First-principles data

tetragonal PtGaSi (P4/nmm, tetragonal) | DFT (PBEsol) | electronic DOS in a window of about ±0.4 eV centered on the Fermi energy 0.327 states/eV per atom